DFT results

Within HSE06 on r2SCAN geometries, an H atom (neighbours Zn at 1.80 Å (which has 3 O), In at 1.87 Å (4 O); nearest O at 2.79 and 2.91 Å) at an O vacancy holding one H (charge 0; as H on metal; the missing O was bonded to 2 In and 1 Zn; nearest metals Zn at 1.9 Å, In at 2.2 Å, In at 2.2 Å, In at 3.2 Å and Zn at 3.2 Å) in amorphous InGaZnO4 of low density (5.53 g/cm³) (remark: not checked against measurements; a learned potential made the glass; it may ionize in a larger cell; this form is never the stable one in HSE06) is found to have an isotropic hyperfine coupling a_iso(¹H) of 34 MHz, a smallest-magnitude principal value of the ¹H hyperfine tensor of 29.3 MHz, a principal hyperfine parameter A_ii of ¹H (second largest in magnitude) of 29.9 MHz and a ¹H hyperfine interaction along the principal axis of strongest coupling of 42.7 MHz.